Calculated properties

When Rh2Co4Pt (R3m) is calculated with r²SCAN, the enthalpy of formation is 0.02 eV/atom.

When Mo3PtSe4Te4 (R3m) is calculated with GGA-PBEsol, the enthalpy of formation is -0.40 eV/atom.

We ran HSE06 on Co5Ag2Cu (P3m1) (remark: doubtful) and found that its enthalpy of formation is 0.05 eV/atom.

We ran r²SCAN on Lu2S2Te (Immm) and found that its enthalpy of formation is -2.09 eV/atom.

We ran rev-vdW-DF2 on bismuthinite (Bi2S3) (Pnma) and found that its enthalpy of formation is -0.49 eV/atom. In experiments on it, the formation enthalpy is -143.1 kJ/mol (bismuthinite).

When TiNb2B2 (P4/mbm) is calculated with mBEEF (remark: doubtful: it includes the strain energy of another functional's geometry), the enthalpy of formation is -0.64 eV/atom.

When ordered In0.2Al0.4Ga0.4P0.6As0.4 (Cm) is calculated with LDA (remark: doubtful: it includes the strain energy of another functional's geometry), the enthalpy of formation is -0.40 eV/atom.

We ran BEEF-vdW on PbCdOCl2 (P21/c) (remark: doubtful: it includes the strain energy of another functional's geometry) and found that its enthalpy of formation is -1.27 eV/atom.

When ordered Cs0.5Rb1.5NaAs (P3m1) is calculated with WC (remark: doubtful: it includes the strain energy of another functional's geometry), the enthalpy of formation is -0.34 eV/atom.

When Nb2RhAl3 (P63/mmc) is calculated with r²SCAN, the enthalpy of formation is -0.68 eV/atom.

We ran PET-OMAD-S (machine-learned potential) on ordered Ga0.8Al0.2Sb (I-4) and found that its enthalpy of formation is -0.12 eV/atom.

We ran MACE-MPA-0 (machine-learned potential) on Zr2TiSnS2Se6 (P1) (remark: doubtful: it includes the strain energy of another functional's geometry) and found that its enthalpy of formation is -1.01 eV/atom.

When InGaSb2 (Pmc21) is calculated with r²SCAN, the enthalpy of formation is -0.21 eV/atom.

We ran MS0 on Cd2Al8As7PS2 (Pm) (remark: doubtful: it includes the strain energy of another functional's geometry) and found that its enthalpy of formation is -0.67 eV/atom.

We ran OFR2 on Ca2Pd6Sb3 (P-62m) (remark: doubtful: it includes the strain energy of another functional's geometry) and found that its enthalpy of formation is -0.63 eV/atom.

When a 2D form of strontium dithionate (R3) (1 layer) is calculated with r2SCAN+D3(BJ), the enthalpy of formation is -1.88 eV/atom.